crystal & case & method & remark & effective Hubbard correlation energy U of the defect at charge -1 [eV] \\
\hline
interstitial C near the interface of nitrided SiO2 on the polar faces of 4H-SiC & 0.6 Å into the amorphous SiO2 from interface 2, the C face, (000-1), of 4H-SiC against nitrided SiO2, bonded to 1 N + 1 O + 1 Si at charge +2, bonded to 1 N + 1 O + 2 Si at charge -2 & HSE06 & one site in one model; includes a wider rearrangement of the stack; this method missed its lab check & 0.61 \\